{"compound": "wurtzstannite copper zinc silicon selenide", "system": "arsenic substituting for silicon, 1/4 substitution", "method": "PBEsol", "remark": "doubtful", "total magnetic moment per cell [μB]": 0.297, "largest local spin magnetic moment μ_spin [μB]": 0.030}
{"compound": "CsCl-type RuSi", "space_group": "Pm-3m", "system": "Sb substituting for Ru, 1 in 16", "method": "HSE06", "density of states N(E) averaged over approximately EF ± 0.4 eV [states/eV per atom]": 0.198}
{"compound": "NiCr₂TiO₆", "space_group": "R3", "method": "r²SCAN", "unit cell dimension a [Å]": 4.988, "c [Å]": 13.66}
{"compound": "Sc₄O", "space_group": "Pm3̄m", "method": "PBEsol", "density of states N(E) averaged over approximately EF ± 0.4 eV [states/eV per atom]": 1.365}